Task: estimate the GGA-PBEsol result for NbWFe2Co8 (P-4m2) (+2.25% biaxial strain in the (100) plane, other dimensions held).
Answer: mean distance to the closest neighbouring atom 2.428 Å, minimum first-shell distance around Co 2.258 Å and longest Co bond length in the first coordination shell 2.392 Å

Task: estimate the r2SCAN+D3(BJ) result for Bi4Te3 (#166) (constrained to the Sb4Te3 lattice).
Answer: mean distance to the closest neighbouring atom 3.042 Å and d_avg (Bi site to first-shell neighbours) 3.073 Å

Q: What does r²SCAN give for Y2Pt5P2 (P4/mmm) (on the lattice of Y2Rh5P2)?
A: The mean distance to the closest neighbouring atom is 2.509 Å and the d_avg (Pt site to first-shell neighbours) is 2.734 Å.

Q: What does r²SCAN give for Cr3Se4 (#148) (constrained to the Mo3Se4 lattice)?
A: The mean distance to the closest neighbouring atom is 2.419 Å and the ⟨d_NN⟩ (Cr site, 9-fold coordination) is 2.496 Å.

Task: estimate the r2SCAN+D3(BJ) result for Cu3Nb2S8 (#164) (constrained to the Pd3Nb2S8 lattice).
Answer: mean distance to the closest neighbouring atom 2.296 Å and ⟨d_NN⟩ (Cu site, 4-fold coordination) 2.385 Å

Q: What does GGA-PBEsol give for zinc aluminate (#111) (constrained to the CdAl2O4 lattice)?
A: The mean distance to the closest neighbouring atom is 1.854 Å and the ⟨d_NN⟩ (Zn site, 4-fold coordination) is 2.097 Å.

Q: What does r²SCAN give for HgMoZr2 (#123) (constrained to the MgZr2Mo lattice)?
A: The mean distance to the closest neighbouring atom is 2.941 Å and the ⟨d_NN⟩ (Hg site, 14-fold coordination) is 3.257 Å.

Task: estimate the r²SCAN result for Ba8LaYC10 (P4) (on the lattice of Ba8LaYO10).
Answer: mean distance to the closest neighbouring atom 2.493 Å and d_avg (C site to first-shell neighbours) 2.681 Å

Task: estimate the r²SCAN result for Sc3CrN4 (P2/c) (on the lattice of Sc3MoN4).
Answer: mean distance to the closest neighbouring atom 2.183 Å and ⟨d_NN⟩ (Cr site, 6-fold coordination) 2.175 Å

Task: estimate the r²SCAN result for GeLaOZn2 (#63) (constrained to the LaZn2GeC lattice).
Answer: mean distance to the closest neighbouring atom 2.321 Å and ⟨d_NN⟩ (O site, 2-fold coordination) 2.120 Å

Q: What does r²SCAN give for In3Al2P3Sb2 (Imm2) (on the lattice of In3Al2As3Sb2)?
A: The mean distance to the closest neighbouring atom is 2.607 Å and the ⟨d_NN⟩ (P site, 4-fold coordination) is 2.584 Å.

Q: What does r2SCAN+rVV10 give for Sn5Ge3O8 (P4mm) (+1.5% biaxial strain in the (001) plane, other dimensions held)?
A: The mean distance to the closest neighbouring atom is 2.160 Å, the minimum first-shell distance around Sn is 2.212 Å and the longest Sn bond length in the first coordination shell is 2.218 Å.

Q: What does GGA-PBEsol give for MnS2Se2V2 (#12) (120-degree spiral spin configuration)?
A: The mean distance to the closest neighbouring atom is 2.380 Å.

Q: What does HSE give for O6RaSb2 (#162) (+3% (0001) biaxial strain, out-of-plane dimension fixed)?
A: The mean distance to the closest neighbouring atom is 2.117 Å, the minimum first-shell distance around Sb is 2.023 Å and the longest Sb bond length in the first coordination shell is 2.023 Å.

Q: What does r²SCAN give for Mg3GaSn4 (Pmmm) (+1% biaxial strain in the (001) plane, other dimensions held)?
A: The mean distance to the closest neighbouring atom is 3.148 Å, the minimum first-shell distance around Ga is 3.148 Å and the longest Ga bond length in the first coordination shell is 3.246 Å.

Task: estimate the GGA-PBEsol result for Al2Au2Co (#139) (constrained to the CoCu2Al2 lattice).
Answer: mean distance to the closest neighbouring atom 2.579 Å and ⟨d_NN⟩ (Au site, 12-fold coordination) 2.620 Å

Task: estimate the r2SCAN+D3(BJ) result for In2Se3 (R-3m) (on the lattice of In2S3).
Answer: mean distance to the closest neighbouring atom 2.644 Å and d_avg (Se site to first-shell neighbours) 2.722 Å

Task: estimate the GGA-PBEsol result for CoMo3Ni2Pt2 (#47) (constrained to the Fe3CoPt2Ni2 lattice).
Answer: mean distance to the closest neighbouring atom 2.534 Å and ⟨d_NN⟩ (Mo site, 12-fold coordination) 2.581 Å

Task: estimate the r2SCAN+D3(BJ) result for C6H3I2NSe3 (P-1) (+3% uniaxial strain along [010], other dimensions held).
Answer: mean distance to the closest neighbouring atom 1.485 Å, minimum first-shell distance around I 2.108 Å and longest I bond length in the first coordination shell 2.108 Å

Task: estimate the r²SCAN result for SrPtCuGa2 (P4/nmm) (+1.5% biaxial strain in the (001) plane, other dimensions held).
Answer: mean distance to the closest neighbouring atom 2.693 Å, minimum first-shell distance around Sr 3.312 Å and longest Sr bond length in the first coordination shell 3.833 Å

Q: What does GGA-PBEsol give for Al2Ir3Mn (#164) (up-down-up-down spin configuration)?
A: The mean distance to the closest neighbouring atom is 2.582 Å.

Q: What does r²SCAN give for B4Cr3 (#71) (-2.4% strain along the [001] axis, no transverse cell relaxation)?
A: The mean distance to the closest neighbouring atom is 1.896 Å, the minimum first-shell distance around Cr is 2.097 Å and the longest Cr bond length in the first coordination shell is 2.295 Å.

Q: What does r²SCAN give for PtRu8 (#139) (constrained to the PtNi8 lattice)?
A: The mean distance to the closest neighbouring atom is 2.481 Å and the ⟨d_NN⟩ (Ru site, 12-fold coordination) is 2.507 Å.

Q: What does r²SCAN give for BCSc6 (#10) (+1.6% (001) biaxial strain, out-of-plane dimension fixed)?
A: The mean distance to the closest neighbouring atom is 2.560 Å, the minimum first-shell distance around B is 2.415 Å and the longest B bond length in the first coordination shell is 2.423 Å.

Task: estimate the HSE result for SnSeTe (I212121) (on the lattice of GeSeTe).
Answer: mean distance to the closest neighbouring atom 2.597 Å and ⟨d_NN⟩ (Sn site, 4-fold coordination) 2.628 Å

Task: estimate the HSE result for HgSe7TeZn7 (#156) (+2% strain along the [0001] axis, no transverse cell relaxation).
Answer: mean distance to the closest neighbouring atom 2.516 Å, minimum first-shell distance around Zn 2.489 Å and longest Zn bond length in the first coordination shell 2.689 Å

Q: What does r²SCAN give for As5GaIn4 (#82) (constrained to the In4GaP5 lattice)?
A: The mean distance to the closest neighbouring atom is 2.464 Å and the ⟨d_NN⟩ (As site, 4-fold coordination) is 2.519 Å.

Q: What does r²SCAN give for In5AlP5As (P3m1) (on the lattice of Ga5AlP5As)?
A: The mean distance to the closest neighbouring atom is 2.357 Å and the ⟨d_NN⟩ (In site, 4-fold coordination) is 2.399 Å.

Q: What does r2SCAN+rVV10 give for NbPb2S5Se (#156) (constrained to the NbSn2S5Se lattice)?
A: The mean distance to the closest neighbouring atom is 2.602 Å and the ⟨d_NN⟩ (Pb site, 6-fold coordination) is 2.629 Å.

Task: estimate the r2SCAN+D3(BJ) result for 1T-silicon ditelluride (#164) (+3% strain along the [11-20] axis, no transverse cell relaxation).
Answer: mean distance to the closest neighbouring atom 2.716 Å, minimum first-shell distance around Si 2.716 Å and longest Si bond length in the first coordination shell 2.736 Å

Task: estimate the r²SCAN result for HfInN4Ti2 (#10) (+2.25% shear, axes [001] and [010]).
Answer: mean distance to the closest neighbouring atom 2.184 Å, minimum first-shell distance around N 2.157 Å and longest N bond length in the first coordination shell 2.272 Å

Q: What does r2SCAN+D3(BJ) give for Sc2In4Te3S5 (Pm) (+0.75% shear strain between [100] and [010])?
A: The mean distance to the closest neighbouring atom is 2.570 Å, the minimum first-shell distance around Sc is 2.501 Å and the longest Sc bond length in the first coordination shell is 2.997 Å.